rhombohedral graphite (carbon), +1.5% biaxial strain in (0001), no Poisson relaxation; GFN1-xTB (tight binding); lowest Γ-point phonon frequency excluding acoustic modes (imaginary reported as negative): 779.0 cm^-1
Pb2TiSnO6 [Fm-3m], in the Ba2TiSnO6 lattice; DFT-PBEsol; lowest Γ-point phonon frequency excluding acoustic modes (imaginary reported as negative): -131.1 cm^-1
BST50 (BaSrTi2O6) [Fm-3m]; DFT-PBEsol; lowest Γ-point phonon frequency excluding acoustic modes (imaginary reported as negative): -133.3 cm^-1; direction-averaged optical dielectric constant: 6.580; n_∞ (orientational average): 2.565; extraordinary minus ordinary refractive index: 0.000 [measured: Ba0.5Sr0.5TiO3 (alloy, Pm-3m): electronic permittivity = 5.43 (298 K, square of refractive index, film deposited at 25% OMR, refractive index squared), refractive index = 1.97 (film, at 800 nm)]
Cd6S5Te [P3m1]; Stillinger-Weber (force field); lowest Γ-point phonon frequency excluding acoustic modes (imaginary reported as negative): 37.90 cm^-1
Bi5AsSe3Te3 [P3m1]; rVV10; lowest Γ-point phonon frequency excluding acoustic modes (imaginary reported as negative): 17.32 cm^-1
Mg4S3Te [Cm]; PET-MAD-S 1.6 (machine-learned potential); lowest Γ-point phonon frequency excluding acoustic modes (imaginary reported as negative): 61.04 cm^-1
Al4Te2SeS [P3m1]; PBE+D3(BJ); lowest Γ-point phonon frequency excluding acoustic modes (imaginary reported as negative): 22.75 cm^-1
ordered In0.5Ga0.5Se, nanosheet, in-plane strain: +0.75%, biaxial; DFT (r2SCAN); lowest Γ-point phonon frequency excluding acoustic modes (imaginary reported as negative): 46.86 cm^-1
SnPb2S3 [Immm]; DFT-PBEsol; lowest Γ-point phonon frequency excluding acoustic modes (imaginary reported as negative): -51.00 cm^-1
GeSi2 [P-3m1]; GFN1-xTB (tight binding); lowest Γ-point phonon frequency excluding acoustic modes (imaginary reported as negative): 60.67 cm^-1
ZrTiN2I2 [Pmm2]; PBE+D3(BJ); lowest Γ-point phonon frequency excluding acoustic modes (imaginary reported as negative): 39.74 cm^-1
yttrium orthoaluminate (YAlO3) [R-3]; MACE-MPA-0+D3(BJ) (machine-learned potential); lowest Γ-point phonon frequency excluding acoustic modes (imaginary reported as negative): 171.2 cm^-1
CsKAgLaCl6 [F-43m]; PET-OMAD-S (machine-learned potential); lowest Γ-point phonon frequency excluding acoustic modes (imaginary reported as negative): -182.2 cm^-1
Ba4GeBr4 [P-43m]; DFT-PBE; lowest Γ-point phonon frequency excluding acoustic modes (imaginary reported as negative): 30.73 cm^-1
beta-quartz silica, uniaxially strained by +1% along [0001], zero transverse strain; CHGNet 0.3.0 (machine-learned potential); lowest Γ-point phonon frequency excluding acoustic modes (imaginary reported as negative): 42.21 cm^-1
lithium aluminum hexahydride (Li3AlH6) [R-3], +2% strain applied along the [0001] axis; DFT-PBEsol; lowest Γ-point phonon frequency excluding acoustic modes (imaginary reported as negative): 186.0 cm^-1; direction-averaged optical dielectric constant: 3.970; n_∞ (orientational average): 1.992; extraordinary minus ordinary refractive index: -0.035
CdZnSSe [P3m1], at 1 GPa; DFT-PBE; lowest Γ-point phonon frequency excluding acoustic modes (imaginary reported as negative): 34.30 cm^-1
CdNaO2 [P4/mmm]; DFT-PBEsol; lowest Γ-point phonon frequency excluding acoustic modes (imaginary reported as negative): 140.1 cm^-1
hexagonal diamond silicon; DFT-PBEsol; lowest Γ-point phonon frequency excluding acoustic modes (imaginary reported as negative): 94.27 cm^-1
HfZr2Al2N5 [R-3m]; PET-MAD-S 1.6 (machine-learned potential); lowest Γ-point phonon frequency excluding acoustic modes (imaginary reported as negative): 78.19 cm^-1
rutile germanium dioxide [P4_2/mnm], uniaxially strained by +1.6% along [100], zero transverse strain; DFT-PBEsol; lowest Γ-point phonon frequency excluding acoustic modes (imaginary reported as negative): 150.8 cm^-1
lanthanum copper oxysulfide (LaCuOS) [P4/nmm]; AM05; lowest Γ-point phonon frequency excluding acoustic modes (imaginary reported as negative): 71.00 cm^-1
BaBF4I [F-43m]; PET-MAD-S 1.6 (machine-learned potential); lowest Γ-point phonon frequency excluding acoustic modes (imaginary reported as negative): 44.62 cm^-1
ZrTi2VSi4 [Pmmm]; DFT (LDA); lowest Γ-point phonon frequency excluding acoustic modes (imaginary reported as negative): 64.26 cm^-1
IrCo3GeSi3 [R3], at 2.5 GPa; DFT-PBE; lowest Γ-point phonon frequency excluding acoustic modes (imaginary reported as negative): 129.9 cm^-1
C40 chromium disilicide, uniaxially strained by +2.4% along [0001], zero transverse strain; DFT-PBEsol; lowest Γ-point phonon frequency excluding acoustic modes (imaginary reported as negative): 202.3 cm^-1
In2GaSb3N6 [Cm]; PET-MAD-S 1.6 (machine-learned potential); lowest Γ-point phonon frequency excluding acoustic modes (imaginary reported as negative): 52.50 cm^-1
Na2TaNbO6 [Fm-3m], at 12 GPa; DFT-PBEsol; lowest Γ-point phonon frequency excluding acoustic modes (imaginary reported as negative): -177.3 cm^-1
CdI2-type hafnium diselenide, (0001) biaxial strain, ε = -1.6%; optB88-vdW; lowest Γ-point phonon frequency excluding acoustic modes (imaginary reported as negative): 91.97 cm^-1
hexagonal tungsten disilicide [P6_222], +2% biaxial strain in (11-20), no Poisson relaxation; DFT (r2SCAN); lowest Γ-point phonon frequency excluding acoustic modes (imaginary reported as negative): 146.4 cm^-1
BaCdF4 [R-3m]; DFT-PBEsol; lowest Γ-point phonon frequency excluding acoustic modes (imaginary reported as negative): 54.82 cm^-1
AlZrCN [P4/mmm], +0.75% biaxial strain in the (001) plane; PET-OMAD-S (machine-learned potential); lowest Γ-point phonon frequency excluding acoustic modes (imaginary reported as negative): 116.5 cm^-1